We ran r2SCAN on an O atom (neighbours Ga at 1.85 Å (which has 4 O), In at 2.05 Å (4 O), In at 2.46 Å (6 O); 3.06 Å from the defect) at an O vacancy (charge +1; the missing O was bonded to 3 In; nearest metals In at 2.2 Å, In at 2.3 Å, In at 2.8 Å, Zn at 3.6 Å and In at 3.7 Å) in a-InGaZnO (In:Ga:Zn = 10:1:1) (remark: a learned potential made the glass; it may ionize in a larger cell; this form is never the stable one in HSE06) and found that its s-orbital spin population in the atom's PAW sphere is 0.005 electrons and its l = 1 projected spin population in the atom's PAW augmentation sphere is 0.050 electrons.
When TS1 (aqueous Al–As cleavage by OH⁻, Al(OH)2(H2O)-AsH2 cluster model of AlAs) (3 further explicit waters, etchant at 1 mol/L, hydrolysis; at this point: Al-As breaks) is calculated with ωB97M-V/SMD//B3LYP-D4, the Wiberg bond index of the Al–As bond to the leaving group is 0.15, the charge of the central Al in Knizia's intrinsic atomic orbital scheme is 1.48 e and the IAO charge on the leaving As is -0.70 e.
We ran r2SCAN on Ru_i diffusion in bixbyite Y2O3 (path: the lowest for long-range travel, charge +1) (remark: a change of spin could lower the barrier; the supercell may bias an open shell's anisotropy; not checked against measurements) and found that its strain derivative of the migration barrier for biaxial strain in the (001) plane (tensile positive), minimum over orientations is -76 meV/%, its strain derivative of the migration barrier for biaxial strain in the (001) plane (tensile positive), maximum over orientations is 12 meV/%, its smallest signed change in migration barrier per unit tensile strain over all orientations, uniaxial stress along [110] is -76 meV/% and its highest change in migration barrier per unit tensile strain over all orientations, uniaxial stress along [110] is 76 meV/%.
When a Si atom (bonded to 4 N at 1.66 to 1.86 Å; 3.1 Å from the defect's centre; 3.2 Å into the amorphous Si3N4 from the interface at the metal face (0001) of Al0.25Ga0.75N) at an N vacancy (charge +3; 5.3 Å into the amorphous Si3N4 from the interface at the N face (000-1) of Al0.25Ga0.75N) in a stack of Si3N4/Al0.25Ga0.75N (polar faces) is calculated with PBEsol ΔSCF on HSE06 geometries (remark: atoms' shifts narrowly missed their lab check; one small model of the interface; includes a wider rearrangement of the stack; atoms move off their sites; the frozen core made Si's shifts 12% too large in test molecules), the Si 2p BE shift vs. the same atom without the defect is 1.21 eV, the contribution of initial-state effects to the silicon 2p XPS shift compared with the same atom without the defect is 1.22 eV and the final-state (screening) contribution to the Si 2p binding energy shift relative to the same atom in the defect-free structure is -0.01 eV.